Simulation summary

CsRbMgCdP2 [Pmm2] / DFT-LDA (remark: doubtful: it includes the strain energy of another functional's geometry) / mixing enthalpy with respect to P4mm CsRbMg2P2 and P4mm CsRbCd2P2: -12.39 meV atom⁻¹